crystal	symmetry	method	result
tetragonal Np₂Rh₂Zn	P4/mbm	PET-OMat-S (machine-learned potential)	V/N 19.9 A^3/atom
V5CuOs4	P4/mmm	r²SCAN	lowest optical phonon frequency at Γ (imaginary shown as negative) 55.20 cm^-1